Calculated properties

With r²SCAN+rVV10, we obtain for one Xe atom on free-standing graphene with a six-atom hole (one ring) whose 6 rim atoms are replaced by O (at the transition state for passing through) an E$_{def}$(sheet) of 0.13 eV and a total magnetic moment of 0.00 μB.
Calculations on one Re atom on free-standing pristine hexagonal bilayer SiO2 (at the transition state for passing through) with r²SCAN+rVV10 yield a sheet distortion energy (E$_{dist}$) of 0.27 eV.
Calculations on single Na adatom on a free-standing pristine hexagonal SiO$_{2}$ bilayer (at the transition state for passing through) with r²SCAN+rVV10 yield a sheet distortion energy (E$_{dist}$) of 0.07 eV.
With r²SCAN+rVV10, we obtain for one Au atom on free-standing pristine monolayer h-BN, at 4% biaxial tension (at the transition state for passing through) a sheet distortion energy (E$_{dist}$) of 10.34 eV.
Calculations on one Pd atom on free-standing pristine monolayer GaS (at the transition state for passing through) with r²SCAN+rVV10 yield a sheet distortion energy (E$_{dist}$) of 1.07 eV.
With r²SCAN+rVV10, we obtain for Ti single atom + 2 V_Se2 (adjacent columns) in free-standing 1H-MoSe$_{2}$ monolayer (at the transition state for passing through) a sheet distortion energy (E$_{dist}$) of 1.85 eV.
With r²SCAN+rVV10, we obtain for one Ne atom on free-standing monolayer h-BN with a six-atom hole (one ring) whose 6 rim atoms each carry one H (at the transition state for passing through) an E$_{def}$(sheet) of 0.32 eV and a total magnetic moment of 0.00 μB.
With r²SCAN+rVV10, we obtain for one Li atom on a free-standing pristine PtSe$_{2}$ monolayer with the octahedral 1T structure (at the transition state for passing through) a sheet distortion energy (E$_{dist}$) of 2.43 eV.